amorphous indium-gallium oxide (2:1 In:Ga), In atom (neighbours O at 2.11, 2.12, 2.16, 2.19, 2.29 and 2.35 Å; nearest metal Ga at 3.05 Å; 2.94 Å from the defect) at interstitial H (charge +1; as a hydroxyl; nearest metals Ga at 2.4 Å, Ga at 2.4 Å, Ga at 2.4 Å, In at 2.8 Å and In at 2.9 Å) by r2SCAN (remark: such values missed their lab check, which had only other elements; a learned potential made the glass) → indium-115 quadrupolar coupling C_Q -139 MHz, quadrupole asymmetry parameter η 0.69
amorphous indium-gallium oxide (1:1 In:Ga), In atom (with a share of the trapped electrons; neighbours O at 2.09, 2.22, 2.30 and 2.34 Å; nearest metal In at 2.80 Å; 4.23 Å from the defect) at interstitial H (charge -1; as a hydroxyl; nearest metals In at 2.5 Å, In at 2.5 Å, In at 2.6 Å, In at 2.8 Å and Ga at 3.0 Å) by LAK on r²SCAN geometries (remark: such values missed their lab check, which had only other elements; a learned potential made the glass; metals trap two of the electrons, and in HSE06 such forms are almost never as stable as charge +1; includes a lasting rearrangement of the glass) → indium-115 quadrupolar coupling C_Q -243 MHz, quadrupole asymmetry parameter η 0.59
amorphous indium-zinc oxide (1:1 In:Zn), In atom (bonded to 6 O; 3.97 Å from the defect) at an O vacancy (charge 0; the missing O was bonded to 1 In and 3 Zn; nearest metals In at 1.5 Å, Zn at 1.9 Å, Zn at 2.2 Å, Zn at 2.9 Å and Zn at 3.3 Å) by HSE06 on r²SCAN geometries (remark: such values missed their lab check, which had only other elements; a learned potential made the glass) → indium-115 quadrupolar coupling C_Q -27 MHz
amorphous InGaZnO4 (cooled at 270 K/ps), In atom (bonded to 5 O; to 6 O without the defect; 3.43 Å from the defect) at an O vacancy holding one H (charge -1; as H on metal; the missing O was bonded to 1 In, 1 Ga and 2 Zn; nearest metals Ga at 1.7 Å, Zn at 1.9 Å, In at 2.1 Å, Zn at 2.2 Å and Zn at 3.4 Å) by HSE06 on r²SCAN geometries (remark: such values missed their lab check, which had only other elements; a learned potential made the glass; metals trap two of the electrons, and in HSE06 such forms are almost never as stable as charge +1) → indium-115 quadrupolar coupling C_Q -271 MHz
In-Ga-Zn oxide (amorphous, 3:1:1 metal atomic ratio), In atom (with a share of the trapped electrons; neighbours O at 2.03, 2.10 and 2.21 Å; nearest metal In at 2.71 Å; 3.85 Å from the defect) at interstitial H (charge -1; as a hydroxyl; nearest metals Zn at 2.4 Å, Zn at 2.7 Å, In at 2.7 Å, In at 2.9 Å and In at 2.9 Å) by r2SCAN (remark: such values missed their lab check, which had only other elements; a learned potential made the glass; metals trap two of the electrons, and in HSE06 such forms are almost never as stable as charge +1; includes a lasting rearrangement of the glass) → indium-115 quadrupolar coupling C_Q 272 MHz, quadrupole asymmetry parameter η 0.69
In-Ga-Zn oxide (amorphous, 10:1:1 metal atomic ratio), In atom (with a share of the trapped electrons; neighbours O at 2.07, 2.13 and 2.13 Å; H at 2.34 Å; nearest metal In at 2.97 Å; 1.66 Å from the defect) at an O vacancy with one H 3.6 Å away (charge -1; as H on metal; the missing O was bonded to 3 In and 1 Zn; the metals nearest to the vacant site are In at 1.7 Å, In at 2.0 Å, In at 2.3 Å, In at 3.5 Å and In at 3.9 Å) by HSE06 on r²SCAN geometries (remark: such values missed their lab check, which had only other elements; a learned potential made the glass; it may ionize in a larger cell; metals trap two of the electrons, and in HSE06 such forms are almost never as stable as charge +1; the sign means little, as η is near 1) → indium-115 quadrupolar coupling C_Q 219 MHz, quadrupole asymmetry parameter η 0.89
In-Ga-Zn oxide (amorphous, 4:1:1 metal atomic ratio), In atom (with a share of the trapped electrons; neighbours O at 2.15, 2.18, 2.24, 2.27 and 2.30 Å; nearest metal In at 2.86 Å; 3.89 Å from the defect) at interstitial H (charge -1; as a hydroxyl; nearest metals Zn at 2.4 Å, In at 2.6 Å, In at 2.7 Å, In at 3.0 Å and In at 3.3 Å) by LAK on r²SCAN geometries (remark: such values missed their lab check, which had only other elements; a learned potential made the glass; metals trap two of the electrons, and in HSE06 such forms are almost never as stable as charge +1; includes a lasting rearrangement of the glass; the sign means little, as η is near 1) → indium-115 quadrupolar coupling C_Q 71 MHz, quadrupole asymmetry parameter η 0.97
amorphous indium-zinc oxide (5:1 In:Zn), In atom (bonded to 5 O; to 6 O without the defect; 2.27 Å from the defect) at an O vacancy (charge +2; the missing O was bonded to 3 In; nearest metals In at 2.3 Å, In at 2.5 Å, In at 3.0 Å, In at 3.6 Å and In at 3.7 Å) by HSE06 on r²SCAN geometries (remark: such values missed their lab check, which had only other elements; a learned potential made the glass; includes a lasting rearrangement of the glass) → indium-115 quadrupolar coupling C_Q 309 MHz
In-Ga-Zn oxide (amorphous, 2:1:1 metal atomic ratio), In atom (bonded to 5 O; 3.55 Å from the defect) at an O vacancy with one H 3.4 Å away (charge -1; as H on metal; the missing O was bonded to 3 In and 1 Zn; the metals nearest to the vacant site are Ga at 1.6 Å, In at 1.7 Å, In at 2.4 Å, Zn at 3.0 Å and In at 3.6 Å) by HSE06 on r²SCAN geometries (remark: such values missed their lab check, which had only other elements; a learned potential made the glass; metals trap two of the electrons, and in HSE06 such forms are almost never as stable as charge +1) → indium-115 quadrupolar coupling C_Q -143 MHz
In-Ga-Zn oxide (amorphous, 2:3:1 metal atomic ratio), In atom (bonded to 6 O; 2.60 Å from the defect) at an O vacancy (charge +2; the missing O was bonded to 4 In; nearest metals In at 2.2 Å, In at 2.4 Å, In at 2.6 Å, Ga at 2.7 Å and In at 2.8 Å) by r2SCAN (remark: such values missed their lab check, which had only other elements; a learned potential made the glass) → indium-115 quadrupolar coupling C_Q 135 MHz, quadrupole asymmetry parameter η 0.33
amorphous indium-zinc oxide (2:1 In:Zn), In atom (bonded to 6 O at 2.07 to 2.29 Å), pristine structure from quench run 8 by LAK on r²SCAN geometries (remark: such values missed their lab check, which had only other elements; a learned potential made the glass) → indium-115 quadrupolar coupling C_Q 143 MHz
amorphous indium-zinc oxide (1:5 In:Zn), In atom (bonded to 5 O; 3.31 Å from the defect) at an O vacancy (charge +2; the missing O was bonded to 1 In and 3 Zn; nearest metals Zn at 2.0 Å, Zn at 2.2 Å, Zn at 2.5 Å, In at 2.6 Å and In at 3.3 Å) by r2SCAN (remark: such values missed their lab check, which had only other elements; a learned potential made the glass) → indium-115 quadrupolar coupling C_Q -152 MHz, quadrupole asymmetry parameter η 0.68
amorphous indium-gallium oxide (3:1 In:Ga), In atom (bonded to 6 O at 2.04 to 2.33 Å), pristine structure from quench run 6 by LAK on r²SCAN geometries (remark: such values missed their lab check, which had only other elements; a learned potential made the glass; the sign means little, as η is near 1) → indium-115 quadrupolar coupling C_Q 239 MHz
In-Ga-Zn oxide (amorphous, 1:1:2 metal atomic ratio), In atom (bonded to 5 O; 2.72 Å from the defect) at interstitial H (charge -1; as a hydroxyl; nearest metals Zn at 2.5 Å, Zn at 2.6 Å, Zn at 2.6 Å, Zn at 2.6 Å and In at 2.7 Å) by HSE06 on r²SCAN geometries (remark: such values missed their lab check, which had only other elements; a learned potential made the glass; it may ionize in a larger cell; metals trap two of the electrons, and in HSE06 such forms are almost never as stable as charge +1; includes a lasting rearrangement of the glass) → indium-115 quadrupolar coupling C_Q 263 MHz
amorphous indium-gallium oxide (1:2 In:Ga), In atom (bonded to 5 O at 2.07 to 2.28 Å), pristine structure from quench run 3 by LAK on r²SCAN geometries (remark: such values missed their lab check, which had only other elements; a learned potential made the glass) → indium-115 quadrupolar coupling C_Q 324 MHz
amorphous indium-zinc oxide (1:2 In:Zn), In atom (bonded to 6 O; 3.95 Å from the defect) at interstitial H (charge -1; as H on metal; nearest metals Zn at 1.8 Å, In at 1.9 Å, In at 2.3 Å, Zn at 2.8 Å and Zn at 3.2 Å) by r2SCAN (remark: such values missed their lab check, which had only other elements; a learned potential made the glass; usually not the lowest form at this charge; includes a lasting rearrangement of the glass) → indium-115 quadrupolar coupling C_Q -145 MHz, quadrupole asymmetry parameter η 0.71
In-Ga-Zn oxide (amorphous, 3:2:1 metal atomic ratio), In atom (bonded to 6 O; 2.09 Å from the defect) at an O vacancy (charge +2; the missing O was bonded to 1 In and 2 Ga; nearest metals Ga at 1.9 Å, Ga at 2.1 Å, In at 2.1 Å, In at 3.3 Å and Ga at 3.5 Å) by LAK on r²SCAN geometries (remark: such values missed their lab check, which had only other elements; a learned potential made the glass; includes a lasting rearrangement of the glass) → indium-115 quadrupolar coupling C_Q 205 MHz
non-crystalline In<sub>2</sub>O<sub>3</sub>, In atom (bonded to 5 O; 2.89 Å from the defect) at interstitial H (charge +1; as a hydroxyl; nearest metals In at 2.6 Å, In at 2.7 Å, In at 2.7 Å, In at 2.9 Å and In at 2.9 Å) by HSE06 on r²SCAN geometries (remark: such values missed their lab check, which had only other elements; a learned potential made the glass) → indium-115 quadrupolar coupling C_Q 108 MHz
amorphous indium-gallium oxide (1:5 In:Ga), In atom (bonded to 6 O at 2.08 to 2.33 Å), pristine structure from quench run 5 by r²SCAN with semicore states (remark: such values missed their lab check, which had only other elements; a learned potential made the glass) → indium-115 quadrupolar coupling C_Q -165 MHz
In-Ga-Zn oxide (amorphous, 1:4:1 metal atomic ratio), In atom (bonded to 6 O; 3.93 Å from the defect) at an O vacancy holding one H (charge -1; as H on metal; the missing O was bonded to 2 Ga; nearest metals Ga at 1.9 Å, Ga at 2.3 Å, Zn at 2.6 Å, Ga at 2.9 Å and Zn at 3.0 Å) by HSE06 on r²SCAN geometries (remark: such values missed their lab check, which had only other elements; a learned potential made the glass; metals trap two of the electrons, and in HSE06 such forms are almost never as stable as charge +1) → indium-115 quadrupolar coupling C_Q 102 MHz
In-Ga-Zn oxide (amorphous, 4:2:3 metal atomic ratio), In atom (bonded to 5 O; 3.99 Å from the defect) (the higher in coupling of 2 such) at an O vacancy with one H 2.2 Å away (charge -1; as H on metal; the missing O was bonded to 1 In, 1 Ga and 2 Zn; the metals nearest to the vacant site are Zn at 1.4 Å, Ga at 1.5 Å, Zn at 2.0 Å, In at 2.4 Å and Zn at 3.4 Å) by HSE06 on r²SCAN geometries (remark: such values missed their lab check, which had only other elements; a learned potential made the glass; it may ionize in a larger cell; metals trap two of the electrons, and in HSE06 such forms are almost never as stable as charge +1) → indium-115 quadrupolar coupling C_Q 282 MHz
In-Ga-Zn oxide (amorphous, 5:1:6 metal atomic ratio), In atom (bonded to 6 O at 2.09 to 2.30 Å), pristine structure from quench run 7 by LAK on r²SCAN geometries (remark: such values missed their lab check, which had only other elements; a learned potential made the glass) → indium-115 quadrupolar coupling C_Q -166 MHz
In-Ga-Zn oxide (amorphous, 2:1:3 metal atomic ratio), In atom (bonded to 5 O at 2.03 to 2.23 Å), pristine structure from quench run 6 by LAK on r²SCAN geometries (remark: such values missed their lab check, which had only other elements; a learned potential made the glass) → indium-115 quadrupolar coupling C_Q -165 MHz
In-Ga-Zn oxide (amorphous, 2:1:2 metal atomic ratio), In atom (bonded to 5 O; to 6 O without the defect; 2.44 Å from the defect) at an O vacancy (charge +2; the missing O was bonded to 2 In and 1 Ga; nearest metals Ga at 2.0 Å, In at 2.4 Å, In at 2.4 Å, Zn at 3.1 Å and Ga at 3.3 Å) by LAK on r²SCAN geometries (remark: such values missed their lab check, which had only other elements; a learned potential made the glass) → indium-115 quadrupolar coupling C_Q -251 MHz